Simulation summary

We ran PBEsol on NbScSi4Zr4 in P4/m, no. 83 and found that its elastic stiffness constant C33 is 212.0 GPa, its elastic stiffness constant C44 is 116.8 GPa, its ν_VRH is 0.231, its polycrystalline longitudinal sound velocity is 6.842 km s⁻¹, its speed of sound (shear waves, polycrystal) is 4.049 km s⁻¹ and its Debye temperature ΘD from the average sound velocity is 511.5 K.
We ran HSE06 on O2TiV3Zr2 in Imm2, no. 44 and found that its heat of formation is -1.21 eV/atom.
When Ge2HfTaV2 in P4mm, no. 99 is calculated with PET-OMAD-S (machine-learned potential), the heat of formation is -0.56 eV/atom.
When MgAg2SnTe4 in I-4 (-2.4% uniaxial strain along [100]) is calculated with MACE-MPA-0 (machine-learned potential), the lowest zone-centre optic mode frequency (negative when imaginary) is 30.46 cm⁻¹.